DFT results

Q: What does r2SCAN meta-GGA give for Ti3IrPtIn3 (P-6)?
A: The Ti 3d contribution to N(EF) in states per eV per Ti atom is 0.87, the Ir 5d contribution to N(EF) in states per eV per Ir atom is 0.25, the Pt 5d contribution to N(EF) in states per eV per Pt atom is 0.32, the In 5s contribution to N(EF) in states per eV per In atom is 0.027 and the In 5p contribution to N(EF) in states per eV per In atom is 0.14.

Task: estimate the r2SCAN meta-GGA result for RhIrSe6 (rhodium iridium selenide) (P-1).
Answer: Rh 4d contribution to N(EF) in states per eV per Rh atom 0.015, Ir 5d contribution to N(EF) in states per eV per Ir atom 0.023 and Se 4p contribution to N(EF) in states per eV per Se atom 0.012

Q: What does r2SCAN meta-GGA give for Ti3SiN4 (Pm-3m)?
A: The Ti 3d contribution to N(EF) in states per eV per Ti atom is 0.86, the Si 3p contribution to N(EF) in states per eV per Si atom is 0.090 and the N 2p contribution to N(EF) in states per eV per N atom is 0.095.

Task: estimate the r2SCAN meta-GGA result for Ca3Mg3Zn intermetallic (P21/m).
Answer: Ca 3d contribution to N(EF) in states per eV per Ca atom 0.62 and Zn 3d contribution to N(EF) in states per eV per Zn atom 0.004